Computed values

According to r²SCAN, an In atom (bonded to 6 O; to 4 O without the defect; 2.63 Å from the defect) at interstitial H (charge +1; as a hydroxyl; nearest metals Zn at 2.6 Å, In at 2.6 Å, In at 2.7 Å, Ga at 3.3 Å and Ga at 3.6 Å) in amorphous InGaZnO4 of low density (4.75 g/cm³) (remark: such values missed their lab check, which had only other elements; a learned potential made the glass; includes a lasting rearrangement of the glass) has a ¹¹⁵In NQCC (C_Q) of -161 MHz and a ηQ of 0.41.